Q: What does rev-vdW-DF2//r²SCAN+rVV10 give for the reaction W(CO)6 → W(CO)5* + CO* at a full inhibitor layer of butanethiol (bound by BuSH → C4H9S* + ½ H2; 6.1 per nm²) on bare W(110) (1.48 nm² cell) (remark: not checked against measurements; other bonds change too; the inhibitors move aside, over an unknown barrier; the top may be a constrained point on the way into the layer)?
A: The transition-state energy relative to the separated reactants is 5.65 eV and the inhibitor-induced shift in transition-state energy (inhibited minus uninhibited surface, each at its best site) is 10.26 eV.

Task: estimate the rev-vdW-DF2//r²SCAN+rVV10 result for the reaction [C6H5O]* + MoCl5 → Cl* + [C6H5O]MoCl4 at a full inhibitor layer of phenol (bound by phenol → C6H5O* + ½ H2; 5.6 per nm²), less one molecule per cell, on clean TiN(100) surface (1.78 nm² of surface per supercell) (remark: not checked against measurements; from a constrained structure, not a true saddle; the top may be a constrained point on the way into the layer).
Answer: transition-state energy relative to the separated reactants 0.58 eV